[LDA] rhombohedral CdPb3S2Se2 (R3m, rhombohedral), +3.6% shear strain between [11-20] and [1-100] (remark: without LO-TO splitting): highest zone-center phonon frequency = 235 cm⁻¹
[SevenNet-0 (machine-learned potential)] ZrTiP2O (C2/m): formation energy = -1.6 eV per atom
[LDA] trigonal CdPb2Se2Te (P3m1, trigonal): volume = 27 Å³ per atom
[GFN1-xTB (tight binding)] A15 W, -1.2% biaxial strain in the (110) plane (remark: without LO-TO splitting): highest zone-center phonon frequency = 415 cm⁻¹
[PBEsol on HSE06 bands+SOC] Mg2SeTe (R-3m): electron mobility at 300 K (mean over directions) = 176.9 cm²/(V s), electron mobility at 300 K (in the basal plane) = 178.3 cm²/(V s), electron mobility at 300 K (along c) = 174.1 cm²/(V s), hole mobility at 300 K (mean over directions) = 60.84 cm²/(V s), hole mobility at 300 K (in the basal plane) = 87.47 cm²/(V s), hole mobility at 300 K (along c) = 7.576 cm²/(V s)
[r²SCAN] tetragonal Pd2LaSr (P4/mmm, tetragonal): formation energy = -0.7 eV per atom
[HSE06+D3(BJ)] hexagonal HfNbS4 (P-6m2, hexagonal): density of states within about 0.2 eV of the Fermi level = 0.426 states/eV per atom
[r²SCAN] monoclinic Mg3CdS2Te2 (Pm, monoclinic): volume = 28 Å³ per atom